Crystal & Symmetry & System & Method & Lowest optical phonon at the zone centre (negative if imaginary) [cm⁻¹] \\
\hline
NbAl & Fd$\bar{3}$m, No. 227 & - & HSE06 & 211.7 \\
K2HgSnSe4 & I-42m & -3% biaxial strain in the (001) plane & GGA-PBEsol & 39.08 \\
AgCdBi & C2/m, No. 12 & lattice parameters set to AgZnBi values & r²SCAN & 31.15 \\
LiHSe & Cc, No. 9 & - & HSE06 & 79.64 \\